DFT results

r2SCAN+rVV10 run on amorphous HfO2 film surface with an areal OH density of 6.7/nm², tricarbonyl(trimethylenemethane)ruthenium adsorbed on a full inhibitor layer of trimethoxy(propyl)silane (bound by Si(nPr)(OMe)3 + H* → SiC5H13O2* + CH4O; 2.5 per nm²), less one molecule per cell,, 1.19 nm² supercell (remark: one patch of a glass that a learned potential made) finished: nearest-neighbor distance from the molecule's H to surface Hf = 3.25 angstrom, vertical distance of the precursor's Ru above the undisturbed layer's highest heavy atom = 0.1 angstrom, total Bader charge of the adsorbed molecule = -0.02 e